Simulation summary

Zr8O3N [C2/m] by DFT (r2SCAN) (remark: 55% if the elements aren't told apart) -> share of the equilibrium shape on its main form of face 40 %